DFT results

1. VTaNbC3(010) (space group No. 44), d_slab = 4.4 Å: DFT (PBEsol) electronic density of states near the Fermi level (within about 0.2 eV) 0.438 states/eV per atom
2. Si2GeSn (space group No. 156): r2SCAN meta-GGA electronic density of states near the Fermi level (within about 0.4 eV) 0.053 states/eV per atom
3. Ag3Li2Cd (space group P-3m1): DFT (PBEsol) enthalpy of formation -0.18 eV/atom
4. PdAg3(100) (space group No. 139), d_slab = 10.3 Å: DFT (PBE) electron work function 4.50 eV